Crystal & Space group & System & Functional & Remark & Result \\
\hline
Al & Fm-3m & Na on Al's site & optB86b-vdW on r2SCAN geometries & not checked against measurements & solution energy (against bulk Na) 0.82 eV \\
*SiHF3 → *SiF3 + *H over Rh(100) & - & - & RPBE//rev-vdW-DF2 & it probably has a faster way to split; no saddle was found on the path; the top lies below the separated reactants or products & energy of the proposed path's top relative to the gas-phase reactant 0.09 eV \\
single Al atom adsorbed on the Pt(111) surface at a biaxial tensile strain of 3% & - & - & DFT (PBEsol) & - & distance to the nearest Pt atom (at its lowest site) 2.38 Å; height above the clean surface's outermost atom (at its lowest site) 1.53 Å; Bader charge (at its lowest site) 1.55 e; magnitude of its Hirshfeld spin moment (at its lowest site) 0.00 μB; energy in the hcp hollow less that in the fcc hollow -0.155 eV \\
wurtzite ZnO & P63mc & C on O's site, charge +4, C relaxed off the site, like an interstitial beside a vacancy, no free-carrier scattering, 1e20 defects/cm³ & r2SCAN + T-matrix and Boltzmann transport & this method missed its lab check on dopants that give free carriers; rough, as an atom is too loosely held to be harmonic & mean phonon-defect scattering rate from the mass change alone (1.5 THz) 0.0029 ns⁻¹; mean phonon-defect scattering rate from the mass change alone (2 THz) 0.0089 ns⁻¹; mean phonon-defect scattering rate from the mass change alone (3 THz) 0.072 ns⁻¹; mean phonon-defect scattering rate from the mass change alone (4 THz) 0.066 ns⁻¹ \\
monoclinic ZrO2 & P2_1/c, no. 14 & Mg-N pair (MgZr–NO), charge +2, spin 1/2, on the O site with 3 Zr at a mean 2.09 Å, about C1 symmetry, nucleus: Zr with 7 O at 2.09 to 2.28 Å, 3.31 Å from the atom with the most spin & DD-PBE0 on HSE06 geometries & the isotropic part is numerically unsure by about 3 MHz; the isotropic part lacks core polarization & isotropic ⁹¹Zr hyperfine coupling a -16.7 MHz \\
clean Y2O3(111), bixbyite (D5_3) structure & - & reaction YCl3* + en(g) → YCl3(en)* (en = ethylenediamine) at a top Y atom (originally bonded to 5 O), 1.94 nm² surface cell & r2SCAN+rVV10 & not checked against measurements; a state may be metastable & reaction energy of the ligand's uptake -0.86 eV \\
layered hexagonal ZnO alloyed with Ca (8.33% of the cation sublattice), flat layers imposed & - & film constrained in plane to the (0001) net of the wurtzite phase, equibiaxial strain -1%, alloy modeled by one Zn44Ca4O48 SQS & r2SCAN+rVV10 & - & effective coordination number of Zn 3.4; mean bond length of Zn 1.916 Å; effective coordination number of Ca 4.8; mean bond length of Ca 2.210 Å; effective coordination number of O 3.3; mean bond length of O 1.927 Å \\
beta-Ga2O3 & C2/m & Co on Ga's site, charge 0, on the Ga site with 6 O at 1.94 to 2.07 Å, atom: O with 3 Ga at 1.87 to 2.08 Å and 1 Co at 1.93 Å, 1.9 Å from the defect & HSE06 ΔSCF on r2SCAN geometries & such values missed their lab check; the ground state's spin is unsure & core-level O 1s binding-energy shift (relative to the same site in the perfect crystal) 0.06 eV; core-level O 1s binding-energy shift (relative to the mean over O's sites in the perfect crystal) 0.16 eV \\
surface step CoH(PF3)4(ads) → CoH(PF3)3(ads) + PF3(ads) on Co/Si-terminated CoSi(100) with a preadsorbed N(CH3)2 coverage of 2.6 nm⁻² & - & surface cell area 1.56 nm² & harmonic transition-state theory on r2SCAN+rVV10//rev-vdW-DF2 & the same calculation in rev-vdW-DF2 missed its lab check on clean surfaces' barriers; it may split as it lands; the energy of spin polarization is rev-vdW-DF2's; only an estimate, as no saddle converged; the slab's lower magnetic state isn't used; may be too fast, as any rise to the separated fragments isn't counted & log10 of the forward rate constant in s⁻¹ (200 °C) 2.1; log10 of the forward rate constant in s⁻¹ (300 °C) 3.7; log10 of the forward rate constant in s⁻¹ (400 °C) 4.8 \\
rock-salt MgO & - & Na-Ti pair (NaMg–TiMg), charge -1, spin 1, about C2v symmetry, nucleus: Na with 6 O at 2.21 to 2.23 Å, part of the defect, 2.96 Å from the atom with the most spin & HSE06 hybrid DFT & the isotropic part lacks core polarization & principal ²³Na hyperfine value (smallest in size) -0.76 MHz; principal ²³Na hyperfine value (middle in size) -0.84 MHz; principal ²³Na hyperfine value (largest in size) 1.50 MHz \\
diamond cubic Si & - & Pt-Sb pair (PtSi–SbSi), charge 0, spin 1/2, about Cs symmetry, nucleus: Pt with 3 Si at 2.30 to 2.33 Å and 1 Sb at 2.55 Å, part of the defect and with the most spin & HSE06 hybrid DFT & transition-metal guests' couplings missed their lab check; much of the isotropic part may be the PAW potential's error; the orbital term is left out, and may be large & principal ¹⁹⁵Pt hyperfine value (smallest in size) 295 MHz; principal ¹⁹⁵Pt hyperfine value (middle in size) -616 MHz; principal ¹⁹⁵Pt hyperfine value (largest in size) -617 MHz; core-polarization part of the isotropic ¹⁹⁵Pt hyperfine coupling -113 MHz \\
the reaction PH3* → PH2* + H* on Al/Ru-terminated RuAl(110) & - & - & RPBE//rev-vdW-DF2 & the saddle is mainly another motion than the bond's breaking & activation barrier from the adsorbed reactant 0.11 eV; energy of the transition state relative to the gas-phase reactant -1.12 eV \\
alpha-Al2O3 & - & substitutional S on the O site (SO), q = +4, off-site relaxation to a geometry resembling S_i + neighboring vacancy & r2SCAN meta-GGA & - & on-site force constant of S (softest direction) 21.7 eV/Å²; on-site force constant of S (intermediate direction) 32.4 eV/Å²; on-site force constant of S (stiffest direction) 33.3 eV/Å² \\
amorphous In-Ga-O with In:Ga = 1:2 & - & In atom (bonded to 5 O; 2.99 Å from the defect) at an O vacancy with two H 3.5 and 4.1 Å away (charge 0; as two H on metals; the missing O was bonded to 1 In and 2 Ga; the metals nearest to the vacant site are Ga at 2.0 Å, In at 2.0 Å, Ga at 2.3 Å, In at 3.0 Å and In at 3.5 Å) & r2SCAN meta-GGA & not checked against measurements; a learned potential made the glass; with the core hole its sign may differ & initial-state In 1s binding-energy shift (relative to its element's mean in the defect-free film) 0.20 eV; initial-state In 1s binding-energy shift (relative to the same atom without the defect) 0.05 eV \\
α-cristobalite SiO2(101) slab carrying 4.9 OCH3 per nm² of surface & - & Cl atom (in BCl2; bonded to B; one of 2 alike) of reacted BCl3 (split into BCl2 (on O) and CH3Cl (with CH3 from the slab, with no bond to the surface)), surface coverage 0.61 nm⁻² & PBEsol ΔSCF on r2SCAN+rVV10 geometries & not checked against measurements; other products may be lower & core-level Cl 2p3/2 binding-energy shift (relative to Cl bonded to B in gaseous BCl3) -2.10 eV \\
near-interface Ge dangling-bond defect backed by one Ge and two Si at SiO2 on relaxed Si0.25Ge0.75(001) & - & 0.9 Å into the Si0.25Ge0.75 from interface 1, total charge 0, reaction: Ge-H + H2O → Ge-OH + H2 & RPBE & one path at one site in one model; an end point may not be fully relaxed; the products have a lower arrangement; not checked against measurements & energy of the final state relative to the neutral passivated site alone and H2O in the gas 1.21 eV \\
ligand-exchange pathway from SnCl2 + GeH4 to SnHCl + GeH3Cl in the gas phase & - & - & CCSD(T)//ωB97X-D3(BJ) & not checked against measurements; its basis overbinds saddles with such heavy atoms, so the barrier is probably too low & activation enthalpy at 298 K (from separated reactants, singlet path) 97.2 kJ/mol \\
aqueous Si(OH)3-F + H2O reaction (Si-F cleavage) & - & +4 explicit H2O, pure H2O, associative & ωB97M-V/C-PCM//B3LYP-D4 & this method missed its lab check & Gibbs energy barrier at 25 °C (largest rise from the reactants or any minimum reached first) 83.9 kJ/mol; log10 of the Eyring rate per bond in s⁻¹ (25 °C, in pure water) -1.9 \\
amorphous Ga-Zn oxide (Ga:Zn = 1:2) & - & O atom (bonded to 4 Zn; 3.49 Å from the defect) at interstitial H (charge +1; as a hydroxyl; nearest metals Ga at 2.2 Å, Ga at 2.4 Å, Zn at 2.5 Å, Zn at 2.7 Å and Zn at 2.9 Å) & r2SCAN meta-GGA & such values missed their lab check; a learned potential made the glass; the sign means little, as η is near 1 & quadrupole coupling C_Q of ¹⁷O -1.33 MHz; field-gradient asymmetry η 0.95 \\
slab model of the orthorhombic Pca21 HfO2 (101) surface (free-standing, 8 cation layers) & - & polar axis ∥ c, surface O-to-Cl exchange (2 Cl per O) at a coverage of 1 exchanged O per 36 Å² on each face & one-shot HSE06 on r2SCAN+rVV10 orbitals and geometries & not checked against measurements & energy of the crystal that it was cut from relative to the bulk monoclinic (P21/c) phase 71.9 meV per cation \\
(Bi, Sc) co-substituted perovskite SrTiO3 (1 Bi on Sr sites and 1 Sc on Ti sites per 8 formula units) & - & one quasi-random cell, stress-free, space group R3, pseudocubic axes a ≤ b ≤ c, single domain at 0 K and fixed strain & DFT (PBEsol) & the same calculation in r2SCAN+rVV10 missed its lab check; the cell is polar, so this may be a frozen ferroelectric's response; omits the quantum motion that keeps real SrTiO3 non-polar & permittivity between fields of ±1 MV/cm (along c) 71.3; polarization induced by 1 MV/cm (along c, in the stiffer sense) 5.01 μC/cm²; energy density stored at 1 MV/cm (along c, in the stiffer sense) 2.41 J/cm³; polarization induced by 1 MV/cm (along c, in the softer sense) 7.43 μC/cm²; energy density stored at 1 MV/cm (along c, in the softer sense) 4.10 J/cm³ \\
orthorhombic (Pca2_1) Hf0.5Zr0.5O2(001) ferroelectric capacitor with W(110) electrodes at zero bias & - & 8 cation planes thick, ordered alloy, bcc W strained to fit the film, abrupt single-domain model, polarization counted from cubic fluorite, with Nb in place of all the outermost cations and 1/2 O added for each outermost cation at its top interface, polarized toward the top interface & TASK on r2SCAN+rVV10 geometries & not checked against measurements & out-of-plane electric field in the film (negative if it opposes the polarization) 0.8 MV/cm \\
IrAl & Pm-3m & Ni migration by the vacancy mechanism, on Al's site, paired with a vacancy of Al & r2SCAN meta-GGA & - & Bader charge of Ni (at the transition state) 0.32 e; magnetic moment of Ni (at the transition state) 0.94 μB; relaxation volume (at the transition state) -0.8 Å³; shortest Ni-Ir distance (at the transition state) 2.33 Å \\
single Zr adatom at a square-microfacet (A-type) step on the Ti(0001) surface & - & - & transition-state theory on PBEsol & the same calculation in r2SCAN+rVV10 missed its lab check on barriers; the program warned about an electronic state; the prefactor is assumed, and may be tenfold off & rate per path of descending the step by exchange (25 °C) 190 s⁻¹; rate per path of descending the step by exchange (100 °C) 20000 s⁻¹; rate per path of descending the step by exchange (250 °C) 4.1e+06 s⁻¹; rate per path of descending the step by exchange (400 °C) 7.9e+07 s⁻¹ \\
hydrogenated amorphous silicon, with 10% H (modelled as H12Si108) & - & reaction Si-Si + H2S → Si-SH + H-Si of one molecule with one Si-Si bond, at one 2.29 Å bond picked as typical, with the attacked Si bonded to 1 H and 3 Si, and the leaving Si to 4 Si at angles of 103°, 113° and 123° to the bond & r2SCAN+rVV10 & barely checked against measurements; a learned potential made the glass; probably about 0.2 eV too low, to judge by coupled cluster on molecules; the attacked bond doesn't fully break & activation barrier (from the molecule's lowest state beside the bond) 1.44 eV \\
reaction Ru(cyclo[C(CHCH3)CHCHCHCH])(EtCp)* → Ru(EtCp)* + cyclo[C(CHCH3)CHCHCHCH]* on Ru(0001) & - & - & harmonic transition-state theory on r2SCAN+rVV10//rev-vdW-DF2 & the same calculation in rev-vdW-DF2 missed its lab check on barriers; an adsorbate's ring lies on the surface, and has nearly left its metal & log10 of the forward rate constant in s⁻¹ (200 °C) 11.8; log10 of the forward rate constant in s⁻¹ (300 °C) 12.1; log10 of the forward rate constant in s⁻¹ (400 °C) 12.3 \\
glassy InGaZnO4 & - & Zn atom (bonded to 3 O and 1 H; to 4 O without the defect; 1.65 Å from the defect) at an O vacancy holding one H (charge -1; as H on metal; the missing O was bonded to 2 In and 2 Zn; nearest metals Zn at 1.8 Å, Zn at 2.0 Å, In at 2.1 Å, In at 2.6 Å and Zn at 3.8 Å) & r2SCAN meta-GGA & not checked against measurements; a learned potential made the glass; it may ionize in a larger cell; metals trap two of the electrons, and in HSE06 such forms are almost never as stable as charge +1; without the cell's charged background, about 0.2 eV higher per unit of positive charge; with the core hole its sign may differ & initial-state Zn 1s binding-energy shift (relative to its element's mean in the defect-free film) 0.42 eV; initial-state Zn 1s binding-energy shift (relative to the same atom without the defect) 0.70 eV \\
Al3Sc & Pm-3m, no. 221 & substitutional Zr on the Sc site (ZrSc) & PBEsol on r2SCAN geometries & not checked against measurements & solution energy (against bulk Zr and bulk Sc) -0.11 eV \\
bare rutile TiO2(110) & - & surface Ti atom (bonded to 5 O, and to S of the adsorbate; 1.0 Å below the adsorbate-free surface's top heavy atom) beside the adsorbed product of the step H2S → SH* + H* (H2S dissociates at a bond to H), coverage 0.87 per nm² & r2SCAN ΔSCF on r2SCAN+rVV10 geometries & its lab check passed, but had no case like this; the product may have lower forms; less sure for a transition metal in a compound & core-level Ti 2p3/2 binding-energy shift (relative to the substrate's own line) -0.10 eV; initial-state part of the Ti 2p3/2 shift (relative to the substrate's own line) -0.04 eV; final-state (screening) part of the Ti 2p3/2 shift (relative to the substrate's own line) -0.06 eV \\
dissociation of adsorbed SiCl4 into adsorbed SiCl3 and Cl on the Si-terminated C54-TiSi2(111) surface precovered with 8.8 CH3/nm² & - & surface cell area 1.36 nm² & optB88-vdW//rev-vdW-DF2 & the same calculation in rev-vdW-DF2 missed its lab check on clean surfaces' barriers; the surface itself rearranges; may include a further rebuilding of the surface; the barrier may be too low, as DFT didn't follow the whole path & activation barrier from the adsorbed reactant 1.64 eV; energy of the transition state relative to the gas-phase reactant 1.15 eV \\
CdSe & F-43m, no. 216 & brittle cleavage parallel to the (110) crystallographic plane, both surfaces Cd–Se terminated, initial interplanar distance 2.17 Å at the cleavage plane & r2SCAN meta-GGA & not checked against measurements & relaxed work of separation (both faces together, in the 1×1 cell) 0.730 J/m²; rigid work of separation (both faces together, unrelaxed) 1.249 J/m²; peak traction (in rigid separation) 8.39 GPa; opening at the peak traction 0.6 Å; rigid work of separation per broken bond 1.04 eV \\
H-covered Ge(001)-2×1, strained by −1.5% in its plane & - & reaction H* + H* → H2(g) (recombinative desorption) at neighbouring atoms of two dimers in one row (Ge-H and Ge-H), 2.48 nm² cell & r2SCAN+rVV10 & this method missed its lab check on barriers & activation barrier 1.65 eV; reverse barrier (from the adsorbed products) 0.03 eV; overall barrier (largest rise from any state to a later one, desorption included) 1.65 eV \\